Calculated properties

With harmonic transition-state theory on r2SCAN+rVV10//rev-vdW-DF2, we obtain for the elementary step Al(CH3)2Cl* + RuF5* → Al(CH3)2ClF* + RuF4* on Al/Ru-terminated RuAl(110) (remark: the same calculation in rev-vdW-DF2 missed its lab check on barriers; the path may rise further; only an estimate, as no saddle converged; the slab's lower magnetic state isn't used; further bonds break past the saddle) a log10 of the forward rate constant in s⁻¹ (200 °C, per site at unit coverages) of 9.8, a log10 of the forward rate constant in s⁻¹ (300 °C, per site at unit coverages) of 10.2 and a log10 of the forward rate constant in s⁻¹ (400 °C, per site at unit coverages) of 10.4.
Calculations on a Pca2_1 ZrO2 (111) slab in vacuum (10 cation layers) (polar axis ∥ c, H2O adsorbed on both sides (4 per side per 46 Å² cell), the positive side losing 1 H⁺ per cell to the negative side) with r2SCAN+rVV10 (remark: not checked against measurements; the bare film is only metastable; some molecules are loosely bound and turn easily; sensitive to the arrangement of H) yield a change in ionisation energy from the bare film (from the bulk band edge, mean of both faces) of -1.58 eV.
Calculations on a Ga atom (bonded to 5 O; 2.92 Å from the defect) at an O vacancy holding one H (charge -1; as H on metal; the missing O was bonded to 3 Ga; nearest metals Ga at 1.5 Å, Ga at 1.7 Å, Ga at 2.0 Å, Ga at 3.1 Å and Ga at 3.3 Å) in amorphous Ga2O3 with r2SCAN meta-GGA (remark: such values missed their lab check; a learned potential made the glass; metals trap two of the electrons) yield a quadrupole coupling C_Q of ⁷¹Ga of -16.3 MHz and a field-gradient asymmetry η of 0.29.
Calculations on Se on C's site in C in Fd-3m (net spin 0 μB at charge +2 and 1 μB at charge +1) with r2SCAN meta-GGA (remark: such energies were too low in their lab check) yield a vertical emission energy if radiative (electron capture at charge +2) of 1.57 eV, a vertical photoionization energy (electron release from charge +1) of 2.68 eV, a vertical emission energy if radiative (hole capture at charge +1) of 1.68 eV and a vertical photoionization energy (hole release from charge +2) of 2.79 eV.
With r2SCAN ΔSCF, we obtain for a Se–Te defect pair (Se_Si–Te_Si) in c-Si (charge 0, atom: Te with 3 Si at 2.57 Å and 1 Se at 3.26 Å, part of the defect) (remark: such values missed their lab check, which had only other elements; one k-point can split like atoms by about 0.3 eV; less sure, as charge may have moved towards the hole) a core-level Te 3d binding-energy shift (relative to Te on Si's site at charge +2) of -1.64 eV and a final-state (screening) part of the Te 3d shift (relative to Te on Si's site at charge +2) of -0.03 eV.
With one-shot HSE06 on r2SCAN+rVV10 orbitals and geometries, we obtain for a substrate-free ultrathin HfO2 film (polar orthorhombic Pmn21 parent phase, (101) orientation, 6 cation layers) ((hkl) on the 3.4 × 5.1 × 3.8 Å cell, H2O coverage of 2 per 26 Å² in-plane cell on each side, faces designated by the polarization before relaxation) (remark: not checked against measurements; the film left that phase as it relaxed, and what it became depends on the search) an excess energy per surface area (mean of both faces, relative to the crystal and free H2O at 0 K) of -0.199 J/m² and an energy relative to the bulk monoclinic (P21/c) phase and free H2O at 0 K of 82.0 meV per cation.
Calculations on O-vacancy defect in an a-Ga-Zn-O film composition of Ga:Zn = 2:1 (atomic) (sample #7, 168 atoms) with HISS + transition-state theory with r2SCAN prefactors (remark: a learned potential made the glass; not checked against measurements; corrected for the glass's own relaxation) yield a log10 of the defect's diffusivity in cm²/s (charge +2, at 100 °C) of -29.4, a log10 of the defect's diffusivity in cm²/s (charge +2, at 200 °C) of -23.5, a log10 of the defect's diffusivity in cm²/s (charge +2, at 300 °C) of -19.7 and a log10 of the defect's diffusivity in cm²/s (charge +2, at 400 °C) of -17.0.
With r2SCAN + harmonic transition-state theory, we obtain for H diffusing interstitially in tantalum nitride Ta4N5 in I4/m (excluding tunneling effects, along an unspecified direction) (remark: not checked against measurements) a ratio of deuterium's diffusivity to hydrogen's (100 °C) of 0.31, a ratio of deuterium's diffusivity to hydrogen's (400 °C) of 0.48 and a ratio of deuterium's diffusivity to hydrogen's (800 °C) of 0.58.
With B3LYP-D4/C-PCM, we obtain for the third intermediate in the aqueous cleavage of the Si-Si bond of SiH(SiH3)F-SiH3 (a cluster model of silicon) by NH2O⁻ (3 further explicit waters, etchant at 1 mol/L, associative path; at this point: with the bond broken and a new group on the center) a Si-Si distance (bond to the leaving group) of 4.408 Å.
With BEEF-vdW on rev-vdW-DF2 geometries, we obtain for an ordered monolayer of the alkyne C12H5F17 (R-C≡CH → RCC* + ½ H2, R = 1H,1H,2H,2H-perfluorodecyl) on clean Ni(111) (2.4 molecules per square nanometre, with 1 in the computational cell) (remark: this kind of calculation missed its lab check; such changes were mostly too negative) a change in work function on coating of -0.67 eV.
With CCSD(T)//ωB97X-D3(BJ), we obtain for the gas-phase reaction Hf(NH2)3F + NH3 → Hf(NH2)4 + HF (remark: the same calculation in ωB97M-V missed its lab check on transition metals' reaction enthalpies) a reaction enthalpy at 298 K of 117.4 kJ/mol.
Calculations on the etch step (*N)2(*NH)Si(NH2) + HF(g) + HF(g) → (*N)2(*NH)SiF + HF(g) + NH3(g) (HF replacing NH2, with a second HF as the proton's relay) on NH2/NH-terminated β-Si3N4(0001) (6.0 and 6.0 nm⁻², respectively) (A = 1.50 nm² per surface cell) with transition-state theory on RPBE//r2SCAN+rVV10 (remark: r2SCAN+rVV10 missed its lab check on barriers; a higher saddle may lie on the way; the saddle covers only a later part of the step) yield a log10 of the rate constant of crossing the barrier in s⁻¹ (from the adsorbed state, 25 °C) of -10.3, a log10 of the rate constant of crossing the barrier in s⁻¹ (from the adsorbed state, 250 °C) of -0.4 and a log10 of the rate constant of crossing the barrier in s⁻¹ (from the adsorbed state, 600 °C) of 4.9.
With HSE06 on r2SCAN+rVV10 geometries, we obtain for layered hexagonal phase of Al0.75Sc0.25N containing zinc at 2.08% and hafnium at 2.08% of the cation sites, constrained to stay flat (zero stress, one Al34Sc12HfZnN48 special quasirandom structure (SQS)) (remark: this method missed its lab check) a theoretical band gap (counting any defect levels) of 3.09 eV.
With rev-vdW-DF2, we obtain for a single Mo atom adsorbed on TiN(111) with a monolayer of NH in the positions the next N layer would occupy (remark: the same calculation in r2SCAN+rVV10 missed its lab check on barriers; the search for paths was incomplete; the adatom is metastable, as it's lower once it enters or rearranges the surface; it may sink or react before it hops; it has partly or wholly broken a bond of the surface; an idealized termination) a hopping diffusion barrier in the easiest direction of 1.507 eV.
Calculations on Ga on As's site (charge -2; 5.0 Å into the Al0.25Ga0.75As from the interface; nearest its centre are Ga at 0.0 Å, Ga at 2.4 Å and Ga at 2.4 Å) in a stack of pseudomorphic Al0.25Ga0.75As layer on a GaAs(001) substrate with PBEsol on HSE06 geometries (remark: atoms' shifts narrowly missed their lab check; one small model of the interface; the alloy is an ordered stand-in) yield an initial-state Ga 2p binding-energy shift caused by the defect (mean over 3 atoms 2.4 Å from the defect's centre) of -0.99 eV, an initial-state Al 2p binding-energy shift caused by the defect (one atom 2.4 Å from the defect's centre) of -1.09 eV, an initial-state As 3d binding-energy shift caused by the defect (mean over 6 atoms 4.0 Å from the defect's centre, the lower in value of 2 sorts there) of -0.48 eV, an initial-state As 3d binding-energy shift caused by the defect (mean over 3 atoms 4.0 Å from the defect's centre, the higher in value of 2 sorts there) of -0.41 eV and an initial-state As 3d binding-energy shift caused by the defect (mean over 3 atoms 4.1 Å from the defect's centre) of -0.49 eV.
Calculations on the reactant complex of the gas-phase abstraction Ni(tmeda)Cl2 + F → Ni(CH3N(CH3)CH2CHN(CH3)CH3)Cl2 + HF (doublet; tmeda: tetramethylethylenediamine) with PBE0-D3(BJ)//ωB97X-D3(BJ) (remark: not checked against measurements; spin-contaminated) yield an enthalpy at 298 K relative to the separated reactants of -184.9 kJ/mol.
Calculations on the reaction Si-OH + CH3OH → Si-OCH3 + H2O of one molecule with one Si-OH bond in amorphous SiO2 with one OH group to six Si (modelled as Si36O75H6) (mean over 3 typical bonds) with rev-vdW-DF2 on r2SCAN+rVV10 geometries (remark: the same calculation in r2SCAN+rVV10 missed its lab check on reaction energies; the glass is a bond-switching model) yield a reaction energy (from the free gas and the empty glass, with the by-product removed to the gas, negative if favourable) of 0.14 eV.
With HISS, we obtain for a Ga–vacancy defect pair (Ga_As–V_As) in zincblende GaAs in F-43m (total magnetic moment 0 μB for q = +1 and 1 μB for q = 0, metastable configuration at q = 0) (remark: such values missed their lab check) a vertical emission energy if radiative (electron capture at charge +1) of 0.26 eV, a vertical photoionization energy (electron release from charge 0) of 1.50 eV, a vertical emission energy if radiative (hole capture at charge 0) of 0.22 eV and a vertical photoionization energy (hole release from charge +1) of 1.46 eV.
With HSE06 on r2SCAN geometries, we obtain for the 12 Zn atoms in amorphous In-Ga-Zn-O (In:Ga:Zn = 2:3:1) (defect-free, melt-quenched sample 5) (remark: such values missed their lab check; a learned potential made the glass) a mean size of the quadrupole coupling C_Q of ⁶⁷Zn (over all) of 21.6 MHz, a mean size of the quadrupole coupling C_Q of ⁶⁷Zn (over the 8 bonded to 4 O) of 24.4 MHz and a mean size of the quadrupole coupling C_Q of ⁶⁷Zn (over the 4 bonded to 5 O) of 16.0 MHz.
Calculations on an O atom (bonded to 4 In; 3.93 Å from the defect) at interstitial H (charge -1; as H on metal; nearest metals In at 1.8 Å, In at 2.1 Å, In at 2.4 Å, Zn at 3.0 Å and Zn at 3.1 Å) in amorphous InZnO_x (In/Zn = 2/1) with r2SCAN meta-GGA (remark: not checked against measurements; a learned potential made the glass; usually not the lowest form at this charge; without the cell's charged background, about 0.2 eV higher per unit of positive charge; with the core hole its sign may differ) yield an initial-state O 1s binding-energy shift (relative to its element's mean in the defect-free film) of 0.01 eV and an initial-state O 1s binding-energy shift (relative to the same atom without the defect) of -0.25 eV.
Calculations on a vacancy of Ga in zinc-blende GaSb in F-43m (charge -3, atom: Ga with 4 Sb at 2.63 to 2.68 Å, 4.2 Å from the defect) with r2SCAN ΔSCF (remark: such values missed their lab check, which had only other elements; one k-point can split like atoms by about 0.3 eV) yield a core-level Ga 2p binding-energy shift (relative to the perfect crystal) of -0.68 eV, an initial-state part of the Ga 2p shift (relative to the perfect crystal) of -0.67 eV and a final-state (screening) part of the Ga 2p shift (relative to the perfect crystal) of -0.01 eV.
Calculations on the etch step HCl(g) → Cl (on 2 La) + H (on 1 O), with the surface's La-O formed (HCl splitting its H-Cl bond, starting over La and O) on hexagonal La2O3(0001) with no adsorbates (1.20 nm² slab model) with r2SCAN+rVV10 (remark: not checked against measurements) yield a reaction energy (from the separated reactants to the product) of -1.95 eV.
Calculations on O on C's site next to Ti on Si's site in 4H-SiC in P63mc (4H polytype, charge +1, spin 1/2, on the hexagonal site of C and the quasi-cubic site of Si, about Cs symmetry, nucleus: Si with 3 C at 1.83 to 1.86 Å and 1 O at 1.92 Å, 3.04 Å from the atom with the most spin) with PBEsol on HSE06 geometries yield a net spin on the atom (in its Voronoi cell) of 0.018 electrons.
With rev-vdW-DF2, we obtain for atomic Cl adsorbed on Al/Cu-terminated η2-CuAl(001) (axes b < c < a) a zero-point energy change on adsorption of 0.03 eV, a net Bader charge on the adsorbate of -0.84 e, a work function change on adsorption (one adsorbate per 1.23 nm²) of 0.48 eV and a highest harmonic wavenumber of the adsorbate of 291 cm-1.